Computed values

formula, symmetry, case, functional, remark, ionisation energy [eV]
Cs2IrFCl5, I4mm, "(100) surface, 14.2 Å film", HSE03, doubtful: this k-mesh is coarse for a metal, 6.83
wolframite indium niobate, -, "(010) surface, 17.4 Å film", HSE03, -, 7.81
Rb₂MgCl₂Br₂, "I4/mmm, #139", "(100) surface, 10.0 Å film", HSE06, -, 6.57
In₂GaP₂As, "Cm, #8", "(010) surface, 10.2 Å film", HSE03, -, 5.41
BaAgBi, "P6̄m2, #187", "(112̄0) surface, 4.9 Å film", vdW-DF2, -, 3.56
Hg₃ZnS₄, -, "slab model of the (010) surface, about 8 Å thick (on the ordered crystal's own axes), with Te for the outermost S", PBEsol, -, 4.96
Ruddlesden–Popper NaPrTiO₄, -, "(100) surface, 3.7 Å film", r²SCAN+SOC, -, 3.21
SnGe2Se2Te, Cmc21, "(010) surface, 9.1 Å film", LDA, -, 4.83
Sr₂AsCl, "R3̄m, #166", "(112̄0) surface, 4.5 Å film", PBEsol, -, 3.59
CdZn2Se3, P31m, "(10-10) surface, 6.1 Å film", r²SCAN, -, 6.00
CaTlI3, -, "Cd substituting for Tl in a sheet, 1 in 6", HSE12, doubtful, 5.12
Cs₂KInCl₆, "Fm3̄m, #225", "(110) surface, 11.5 Å film", PBEsol, -, 6.65
KNa₂CrO₄, "I4̄2m, #121", "(100) surface, 8.6 Å film", HISS, -, 6.44
MnBiS₂Br, "C2/m, #12", "(100) surface, 18.7 Å film", r²SCAN+rVV10, not the ground state, 4.42
BaAg₂SiS₂Te₂, "C2, #5", "(100) surface, 7.1 Å film", HSE06, -, 6.03
MgCu₂GeSe₄, "I4̄2m, #121", "(100) surface, 14.3 Å film", r²SCAN, -, 5.95